Computed values

HSE06 on r2SCAN+rVV10 geometries predicts that polar orthorhombic (Pca21) HfO2 with Er on 6.25% of the cation sites and compensating vacancies on 1.56% of the O sites ((001) film at 0% biaxial strain, one quasi-random Hf30Er2O63 cell) (remark: not checked against measurements; 4f levels left out) has a calculated energy band gap (counting any defect levels) of 4.9 eV.

r2SCAN+rVV10//rev-vdW-DF2 gives the reaction TaH2Cp2* → TaH2(Cp)* + (Cp)* on N-terminated ε-TaN(10-11) (remark: this method puts whole depositions too far uphill; an adsorbate's ring lies on the surface, and has nearly left its metal) an energy change of the surface reaction, each species adsorbed on its own of -1.34 eV.

LAK with a full core hole on r2SCAN geometries gives an O atom (neighbours Ga at 1.81 Å (which has 4 O), Ga at 1.83 Å (4 O), Zn at 2.04 Å (4 O); 2.28 Å from the defect) at an O vacancy (charge +2; the missing O was bonded to 1 Ga and 3 Zn; nearest metals Zn at 2.0 Å, Zn at 2.3 Å, Zn at 2.5 Å, Ga at 3.2 Å and Ga at 3.2 Å) in amorphous oxide of Ga and Zn in the atomic ratio 1:1 (1 eV broadening, energy scale calibrated to ZnO's measured peak) (remark: such values missed their lab check; a learned potential made the glass; includes a lasting rearrangement of the glass) an O K-edge onset energy (σ = 0.25 Mb) of 532.08 eV, a center of mass of the O K-edge XAS spectrum between 528 and 548 eV of 538.88 eV, a photon energy of the 1st of 5 absorption maxima at the oxygen K edge of 533.5 eV, an absorption peak position E_peak at the O K edge (peak 2 of 5) of 536.1 eV, an oxygen K-edge NEXAFS peak position (3rd peak out of 5) of 538.4 eV and an energy of the 4th of 5 peaks in the oxygen K-edge X-ray absorption spectrum of 540.8 eV.

DFT (PBEsol) gives the band of the antisymmetric deformation of CH3 bonded to C (4 modes per cell) at the reacting site after the step O-HfCl3* + iPrOH → O-HfCl2(OiPr)* + HCl (earlier: HfCl4 binds at O-H and loses Cl as HCl) on hydroxylated (101) face of α-cristobalite SiO₂ with 4.9 OH nm⁻² present as single silanols (1.6 nm² cell) (remark: such values missed their lab check in r2SCAN+rVV10; another conformer than in r2SCAN+rVV10; the product may have lower forms) an intensity-weighted ⟨ν̃_harm⟩ of 1414 cm^-1.

hybrid DFT (HSE06) predicts that a vacancy–Be defect pair (V(N)–Be(Al)) in w-AlN (charge -1, spin 1/2, about Cs symmetry, nucleus: Al with 4 N at 1.86 to 1.91 Å, 5.86 Å from the atom with the most spin, mean of 2 alike) (remark: the isotropic part lacks core polarization) has a smallest-magnitude principal component of A(²⁷Al) of 14.5 MHz, a principal ²⁷Al hyperfine coupling of second-largest magnitude of 14.7 MHz and a largest-magnitude principal value of the ²⁷Al hyperfine tensor of 18.8 MHz.

DFT (r2SCAN) gives an Y–F defect pair (Y(Hf)–F(O)) in monoclinic HfO₂ (space group P2₁/c) (in its lowest form at each charge) (remark: not checked against measurements) a ΔV_rel (q = -1, EF = EV) of 9.9 Å3 and a relaxation volume (charge state -1, electron reservoir at the CBM) of 9.0 Å3.

DFT (PBEsol) gives Nb on Hf's site in a stack of monoclinic HfO2(010) between TiN(001) electrodes with 7.5 more O per nm² (3.0 Å from the electrode's outer plane at interface 1, at a site bonded to 7 O, 9.4×10¹³ per cm²) (remark: one site in one model; not checked against measurements) a formation energy at the electrode's Fermi level (against bcc Nb and hcp Hf) of 1.98 eV.

DD-RSH-CAM gives an Er-on-Al substitution in ordered Ga₀.₁₂₅Al₀.₈₇₅N (space group Cm) (an ordered alloy, on the 2a site with 4 N neighbours at a mean 1.90 Å) a shortest Er–N bond length, q = +1 of 2.14 Å, an Er dopant offset from the lattice site at q = +1 of 0.15 Å, a shortest Er–N bond length, q = 0 of 2.15 Å and an Er dopant offset from the lattice site at q = 0 of 0.06 Å.

rev-vdW-DF2//r2SCAN+rVV10 gives the reaction N-H* + In(acac)3 → N-In(acac)2* + Hacac (first ligand exchange) on (0001) surface of β-Si₃N₄ covered with NH₂ (6.0 nm⁻²) and NH (6.0 nm⁻²) (1.50 nm² cell) (remark: not checked against measurements) an energy change on reactant adsorption (adsorbed minus separated) of -1.15 eV, a reaction energy with reactants and products at infinite separation of 0.43 eV, an energy of the separated products relative to the separated reactants for the best site identified of 0.13 eV, a ΔE_rxn from separated reactants to products still adsorbed on the surface of -0.09 eV and an energy required to desorb the gaseous product of 0.52 eV.

RPBE predicts that bcc Mo Σ3 (112)[1-10] symmetric tilt grain boundary containing Fe solute (one solute atom per 0.73 nm²) (remark: only its sign in r2SCAN was checked against measurements) has a Rice-Wang change in work of separation per solute atom, solute at its most stable site on either fracture surface (negative if embrittling) of -0.36 eV.

RPBE gives an Os monomer on Au(111) (remark: the same calculation in r2SCAN+rVV10 missed its lab check on barriers) a hopping barrier along the easiest diffusion direction of 0.092 eV and an Ea for exchange with a surface atom of 0.309 eV.

hybrid DFT (HSE06) gives a Si dangling bond (backed by three Si, a centre of the Pb family) with added S near the interface of interface model 3 of SiO₂ on Si(001) (0.9 Å into the Si from interface 1) (remark: one site in one model; a lower structure may be missing; the passivant also bonds to other atoms; its rebonding leaves an atom further out short of a bond; this method missed its lab check) an Et − Ev (+1/0), Si of 0.25 eV.

RPBE on r2SCAN+rVV10 geometries predicts that one Y atom on free-standing monolayer 1H-MoSe2 with a vacancy of one Mo and all its six Se neighbours (remark: not checked against measurements; the empty opening is metastable; leaving the opening costs more; this method shows no barrier at that structure) has a permeation barrier across the sheet, referenced to the landing site of -0.01 eV.

ωB97X-D3(BJ) predicts that the vapor-phase conversion of NbHCl₄ and AlH₃ into NbH₂Cl₃ and AlH₂Cl by exchange of ligands has an entropy of reaction at 298 K and 1 bar of 29.7 J/(mol K) and a zero-point energy correction to the reaction enthalpy of 2.1 kJ/mol.

DFT (r2SCAN) gives tetragonal (P42/nmc) Hf₀.₅Zr₀.₅O₂ co-doped with Gd on 6.25% and Ge on 3.12% of the cation sites, with compensating vacancies on 1.56% of the O sites (stress-free, one quasi-random Zr15Hf14Gd2GeO63 cell) (remark: not checked against measurements) an average high-frequency dielectric constant ε∞ of 4.83.

HSE06-D3(BJ)//r2SCAN+rVV10 gives the reaction Al(HCOO)* + 2 F* → Al vacancy + AlF2(HCOO)(g) at a top Al atom (originally bonded to 6 F) on sixfold-coordinated site on the α-AlF₃ (01-12) surface (1.92 nm² cell) (remark: not checked against measurements) a desorption energy of the etching product of 6.01 eV.

hybrid DFT (HSE06) predicts that polar o-Hf₀.₅Zr₀.₅O₂ co-doped on the cation sublattice with Sr (6.25%) and W (6.25%) (stress-free, one quasi-random Hf14Zr14Sr2W2O64 cell) (remark: not checked against measurements) has an average high-frequency dielectric constant ε∞ of 4.58.

LC-ωPBE-D3(BJ)/SMD//B3LYP-D4 gives In–As bond cleavage in In(OH)₂(H₂O)-AsH₂ (a cluster model of InAs) by OH⁻ in aqueous solution (6 further explicit waters, etchant at 1 mol/L, hydrolysis) (remark: this method missed its lab check; the metal has fewer neighbors than in many solids, so may react far more easily than its film; the metal may hold too few waters; ωB97M-V's barriers on metals are below measured ones) a Gibbs free energy barrier at 25 °C (largest rise from the reactants or any preceding minimum) of 100.4 kJ/mol and a log10(k_Eyring/s⁻¹) per bond at 25 °C with 1 mol/L etchant of -4.8.

r2SCAN on HSE06 geometries gives Au on Si's site next to interstitial Li in diamond cubic Si (space group Fd-3m) (charge +1, spin 3/2, about C3v symmetry, nucleus: Si with 4 Si at 2.36 Å, 5.96 Å from the atom with the most spin, mean of 6 alike) (remark: the ground state is unsure) a local spin population from Voronoi analysis of 0.034 electrons.

HSE06 ΔSCF predicts that an N atom (bonded to 1 H at 1.00 Å and 3 Ga at 1.96 Å; bonded to the added H; 3.9 Å into the GaN from the interface at the Ga face (0001) of GaN) at interstitial H (charge +1; 5.0 Å into the GaN from the interface at the Ga face (0001) of GaN) in a stack of coherent epitaxial film of Al₀.₂₅Ga₀.₇₅N on the (0001) surface of GaN (remark: atoms' shifts narrowly missed their lab check; one small model of the interface; the alloy is an ordered stand-in) has a N 1s BE shift vs. the same atom without the defect of 1.26 eV.

r2SCAN-D4//ωB97X-D3(BJ) gives Sn(CH₃)₄ + HCl → Sn(CH₃)₃Cl + CH₄ (gas-phase protonolysis) (remark: the same calculation in ωB97M-V missed its lab check on activation energies) a ΔH‡(298 K) relative to separated reactants on the singlet surface of 62.4 kJ/mol.

hybrid DFT (HSE06) gives Cl_O in a-InGaZnO₄ (at an O site originally bonded to Zn at 1.97 Å, In at 2.06 Å, In at 2.20 Å, In at 2.21 Å) (remark: a learned potential made the glass; not checked against measurements; one site in one model) a Fermi level, counted upwards from the conduction band minimum, at which the ion takes two electrons and parts into a neutral O vacancy and a distant ion (charge +1) of -0.11 eV.

harmonic transition-state theory on RPBE//rev-vdW-DF2 gives the reaction Cl2* → 2 Cl* on Si-terminated C49-TiSi2(021) (axes a < c < b) (remark: no saddle, as the path falls straight to the products; a reactant or product has no intact minimum) a base-10 logarithm of the per-site reverse rate constant in s⁻¹ at 300 °C and unit coverages of -20.9.

r2SCAN with HSE06 band edges predicts that Fe in an interstitial position in ordered AlSb₀.₁₂₅As₀.₈₇₅ (space group F-43m) (an ordered alloy) (remark: a lower state may be missing; less sure for a partly filled d or f shell; a charge may not be stable) has a trap level Et − Ev (2+/1+) of 0.14 eV and a trap depth Ec − Et (2+/1+) of 1.52 eV.